compound, space group, theory, absorption of a small sphere in water (400 to 700 nm) [μm²/μm³], absorption of a small sphere in water (700 to 1350 nm) [μm²/μm³]
TmPt₂Si₂, "I4/mmm, #139", r2SCAN, 22, 5.8
La₃Ru₂B₂N₃, "I4/mmm, #139", r2SCAN, 23, 7.0
ScRuGa, "P-62m, #189", r2SCAN, 14, 5.1
Zr₃NiRhAuZn₃, "P-6, #174", r2SCAN, 13, 5.2
Y₃Pt₈Zn, "R3m, #160", r2SCAN, 13, 5.6
PaO2, Fm-3m, r2SCAN, 21, 23
YMgNi, "P-62m, #189", r2SCAN, 19, 5.6
MgHf2Rh2, P4/mbm, r2SCAN, 15, 7.9
Y₂RhAuIn₄, "Amm2, #38", r2SCAN, 15, 5.3
Pd6As2Se, C2/m, r2SCAN, 19, 5.1
Pt₂Cu₂P, "Ccc2, #37", r2SCAN, 12, 6.2
TiVAl6, P4/mmm, r2SCAN, 8.1, 3.3
Sr₅Al₅Sn, "P-6m2, #187", r2SCAN, 17, 4.8
La₂PdCu₆Al₃, "P2/m, #10", r2SCAN, 22, 4.8
MgPt₂O₆, "P-31m, #162", r2SCAN, 6.8, 13
Ti₃O, "P-31c, #163", r2SCAN, 13, 3.9
Zr₃RhPt₂Zn₃, "P-62m, #189", r2SCAN, 13, 6.8
Y₂PtAl₃, "R-3m, #166", r2SCAN, 22, 5.2
CaNiRuAs2, I-4m2, r2SCAN, 22, 7.3
Sc₄IrAl₁₂, "Im-3m, #229", r2SCAN, 13, 4.4
Zr₄CuSnC₂, "P-6m2, #187", r2SCAN, 14, 6.9
LaInGe₂, "P4/mmm, #123", r2SCAN, 15, 2.8
Sr₂SnBiN, "P4/mmm, #123", r2SCAN+rVV10, 27, 6.8
Zr₅Pd₉P₇, "Amm2, #38", r2SCAN, 14, 4.5